| compound | functional | remark | reaction enthalpy ΔHr (298 K) [kJ mol⁻¹] |
|---|---|---|---|
| homogeneous gas-phase protolytic reaction between TiF4 and HBr producing TiBrF3 and HF | r2SCAN-D4//ωB97X-D3(BJ) | the same calculation in ωB97M-V missed its lab check on transition metals' reaction enthalpies | 30.2 |